Within r2SCAN on HSE06 geometries, oxygen at a substitutional site complexed with beryllium at a substitutional site in diamond (carbon) (charge -1, spin 1/2, about Cs symmetry, nucleus: C with 4 C at 1.54 to 1.55 Å, 2.52 Å from the atom with the most spin, mean of 2 alike) is found to have a net spin within the atom's Voronoi cell of 0.011 electrons.
Within r2SCAN on HSE06 geometries, interstitial zinc in zinc blende Si$_{0.5}$Ge$_{0.5}$ (an ordered alloy, charge +1, spin 1/2, about Td symmetry, nucleus: Ge with 4 Si at 2.40 to 2.41 Å, 4.9 Å from the atom with the most spin, mean of 4 alike) is found to have a net spin within the atom's Voronoi cell of 0.039 electrons.
Within DD-PBE0 on HSE06 geometries, a substitutional tungsten impurity at the hafnium site complexed with a substitutional lanthanum impurity at the zirconium site in ordered Hf$_{0.5}$Zr$_{0.5}$O$_2$ (space group No. 7) (polar orthorhombic phase, Hf and Zr in alternate (001) planes, charge 0, spin 1/2, about C1 symmetry, nucleus: Zr with 7 O at 2.03 to 2.26 Å, 3.46 Å from the atom with the most spin) is found to have a net spin within the atom's Voronoi cell of 0.004 electrons.
A substitutional beryllium impurity at the silicon site complexed with a substitutional boron impurity at the carbon site in 4H-carborundum (space group No. 186) (4H polytype, charge 0, spin 1/2, on the hexagonal site of Si and the quasi-cubic site of C, about Cs symmetry, nucleus: Si with 3 C at 1.87 to 1.90 Å and 1 B at 1.96 Å, 1.96 Å from the atom with the most spin, mean of 2 alike) was studied in r2SCAN on HSE06 geometries (remark: this charge is never the stable one; probably depends on the cell's size), where its net spin within the atom's Voronoi cell equals 0.023 electrons.